Within ωB97X-D3(BJ), gaseous ScEt2(NH2)⁺ (doublet, cation of: amidodiethylscandium) is found to have a highest Hirshfeld spin population on one ethyl ligand of 0.86 and a spin population of the amido fragment from Hirshfeld analysis of 0.01.